Computed values

According to r2SCAN molecular dynamics, the recoil ejection of Al from the surface of clean α-Al2O3(0001) surface (momentum imparted along the outward normal to the topmost atom, Al, held to the surface by 3 Al-O bonds, 1.37 nm² surface cell at 0 K) (remark: not checked against measurements; it probably comes clear as an ion, and the cost of making it neutral is counted) has an estimated residual outward kinetic energy of Al after escape, for a recoil energy of 16.96 eV of 0.05 eV.